Task: estimate the PBEsol on r²SCAN geometries result for interstitial O (1.4 Å outside the electrode's outer plane; nearest its centre are O at 0.0 Å, W at 2.1 Å and W at 2.1 Å) in a stack of metal-insulator-metal stack (amorphous Al₂O₃, W(110) electrodes, O excess of 6.2 atoms/nm²) (remark: atoms' shifts narrowly missed their lab check; one small model of the interface; the stack has a lower, rebuilt form).
Answer: initial-state ΔBE(W 4f) due to the defect (avg. of 2 atoms, 2.1 Å from defect center) 0.25 eV, initial-state shift in the 4f binding energy of one tungsten atom caused by the defect centered 2.2 Å away 0.34 eV, initial-state shift in the 2p binding energy of one aluminum atom caused by the defect centered 2.2 Å away -0.10 eV, defect-induced O 1s XPS binding energy shift in the initial-state approximation for the one atom of the lower-valued of 2 types located 2.7 Å from the center of the defect -0.32 eV, defect-induced ΔE_B(O 1s) (initial state, averaged over 2 atoms 2.7 Å from the defect center, higher of 2 distinct values there) 0.04 eV and defect-induced O 1s XPS binding energy shift in the initial-state approximation for the one atom of the lower-valued of 2 types located 2.8 Å from the center of the defect -0.11 eV

Q: What does transition-state theory with Eckart tunneling on CCSD(T)//ωB97X-D3(BJ) give for the oxygen-transfer redox reaction IrCl₃(g) + N₂O(g) → IrOCl₃(g) + N₂(g) (remark: the same calculation in ωB97M-V missed its lab check on rates; a large T1 diagnostic; needs a change of spin, so may be far slower; strong spin-orbit coupling is left out; a far lower saddle may exist; its basis overbinds saddles with such heavy atoms, so the barrier is probably too low)?
A: The log10 of the triplet-channel high-pressure limiting rate coefficient in cm³ molecule⁻¹ s⁻¹ at 100 °C is -17.9, the log10 of the triplet-channel high-pressure limiting rate coefficient in cm³ molecule⁻¹ s⁻¹ at 200 °C is -16.9, the log10 of the triplet-channel high-pressure limiting rate coefficient in cm³ molecule⁻¹ s⁻¹ at 300 °C is -16.1 and the log10 of the triplet-channel high-pressure limiting rate coefficient in cm³ molecule⁻¹ s⁻¹ at 400 °C is -15.6.

Task: estimate the TASK on r²SCAN+rVV10 geometries result for the Ru/o-HfO₂/Ru stack in short circuit ((111)-oriented Pca2_1 film, (0001)-oriented metal) (6 cation planes thick, hcp Ru strained to fit the film, abrupt single-domain model, polarization counted from cubic fluorite, with 1 O added for each outermost cation at its top interface, at the top electrode) (remark: the same calculation in r2SCAN+rVV10 missed its lab check; includes any change in the interface's bonding).
Answer: electron barrier change ΔΦ_n upon polarization switching (away from the electrode minus toward it) -0.02 eV

Task: estimate the HSE06 result for an added S atom (bonded to 1 Si at 1.99 Å; 1.6 Å into the amorphous SiO2 from the Si0.75Ge0.25/SiO2 interface at the channel's lower face) at a Si dangling bond (backed by two Ge and one O) with added S (charge 0; spin moment 1 μB; 0.8 Å into the amorphous SiO2 from the Si0.75Ge0.25/SiO2 interface at the channel's lower face) in a stack of HfO₂/SiO₂ on strained Si₀.₇₅Ge₀.₂₅(001) with the in-plane lattice constant of Si (remark: one small model of the interface; the alloy is an ordered stand-in).
Answer: q_IAO(S) in the ground state -0.56 e

Task: estimate the HSE06 on r²SCAN geometries result for an In atom (bonded to 6 O at 2.06 to 2.43 Å) in amorphous multicomponent oxide with In, Ga and Zn cations in a mole ratio of 4:1:1 (pristine structure from quench run 5) (remark: such values missed their lab check, which had only other elements; a learned potential made the glass).
Answer: indium-115 quadrupolar coupling C_Q 333 MHz

Q: What does rev-vdW-DF2 give for RhF6 adsorbed on Si-terminated MnP-type RhSi(011) (axes b < a < c) precovered with 12.6 Si per nm² (1.58 nm² cell) (remark: the surface itself rearranges; the layer rearranges into a higher form than its reference, and a lower one may exist; an adsorbed state may be short-lived; it may split as it lands; the search may have missed a lower arrangement of the layer)?
A: The d_min(F–Si), adsorbate F to surface Si is 1.68 Å and the longest intra-adsorbate Rh-F bond length is 2.26 Å.

Task: estimate the r2SCAN result for an In atom (with a share of the trapped electrons; neighbours O at 2.12, 2.16, 2.24 and 2.29 Å; nearest metal In at 3.07 Å; 1.69 Å from the defect) at an O vacancy (charge 0; the missing O was bonded to 4 In; nearest metals In at 1.7 Å, In at 1.9 Å, In at 2.3 Å, In at 2.4 Å and Ga at 3.5 Å) in a-InGaO (In:Ga = 2:1) (remark: not checked against measurements; a learned potential made the glass; it may ionize in a larger cell; with the core hole its sign may differ).
Answer: In 1s binding energy shift in the initial-state approximation, relative to the In mean in the pristine film 0.62 eV and defect-induced initial-state shift in the In 1s binding energy of the same atom 0.46 eV

Q: What does RPBE//r²SCAN+rVV10 give for the etch step (*O)SiCl3 + HCl(g) → *OH + SiCl4(g) (HCl breaking the last Si-O back bond; once the site has reacted with 1 HCl) on α-quartz SiO₂(0001) slab at a geminal hydroxyl coverage of 9.7 OH/nm² (computational cell spanning 1.44 nm² in the surface plane) (remark: r2SCAN+rVV10 missed its lab check on barriers; a higher saddle may lie on the way)?
A: The forward barrier from the adsorbed state is 2.53 eV, the relative TS energy (separated reactants = 0) is 2.54 eV and the reverse barrier height measured from the adsorbed product state is 3.50 eV.